DFT results

Task: estimate the r2SCAN+rVV10 result for the reaction 1/2 Cl2(g) → Cl(surface) on Cl/Au(100) with 3.0 Cl atoms nm⁻² adsorbed on the originally clean surface (1.34 nm² cell) (remark: this method missed its lab check).
Answer: cumulative average reaction energy up to this coverage, starting from zero -1.60 eV and average reaction energy from 0.7 per nm² to this coverage -1.61 eV